First-principles data

P incorporated on the C sublattice (P_C) (next to 3 Hf and 3 W) in Hf2W2C3 (R-3m) (1-in-12 replacement) was studied in PBE, where its unit cell dimension a equals 3.208 Å, its unit-cell edge length c equals 31.09 Å, its average distance from the dopant site to its 6 nearest neighbors equals 2.414 Å and its relative change in volume per atom equals 3.167 %.